DFT results

[r2SCAN] Cu in Fm-3m, Mo-Mo pair (Mo on Cu's site), 108-site supercell, 2.37 Å apart, on lattice sites 2.53 Å apart, sharing 4 host neighbours: magnetic moment of Mo = 0.00 μB
[LDA on rescaled PBEsol geometries] Rh in Fm-3m, No. 225, molybdenum as a solute on the (111) face, Mo substituting for an edge Rh atom of the close-packed B-type step (triangular microfacet) on unreconstructed vicinal (332), terrace width 12.3 Å, one Mo per 8.0 Å of step: magnetic moment of Mo = 0.0 μB